Within r²SCAN, a neutral H interstitial in MnB2 in P6/mmm (24-atom cell, B-rich) (remark: doubtful: it includes the strain energy of another functional's geometry) is found to have an energy of formation of 2.6 eV.